First-principles data

NbVO5 in P4/nmm, (100) surface, 10.2 Å film; DFT-HSE06; CBM depth below vacuum 5.02 eV
LuAgTe2 in P-421m, (101) surface, 7.7 Å film; HSEsol; CBM depth below vacuum 3.69 eV
BeZnSe2 in Pmn21, No. 31, (010) face, 7.6 Å film; DFT-r2SCAN; CBM depth below vacuum 2.78 eV
InPS2Se2 in C2, No. 5, (100) face, 11.8 Å film; DFT-r2SCAN; CBM depth below vacuum 4.30 eV
GaTaO4 (gallium orthotantalate) in C2/m, No. 12, (001) face, 12.8 Å film; DFT-PBEsol; CBM depth below vacuum 3.36 eV
TlCdCrCl6 in P312, No. 149, (11-20) face, 6.5 Å film; optB88-vdW; CBM depth below vacuum 5.67 eV
Ba2Cu2O3, (100)-oriented film, about 13 Å thick (on the ordered crystal's own axes); rev-vdW-DF2; CBM depth below vacuum 1.99 eV
gamma-manganese(IV) oxide in C2/m, No. 12, (001) face, 6.0 Å film; HISS (remark: not the ground state); CBM depth below vacuum 6.87 eV [measured: MnO2 (β, P42/mnm): electron affinity 5.29 eV (pyrolytic, n-type, high vacuum after heat treatment)]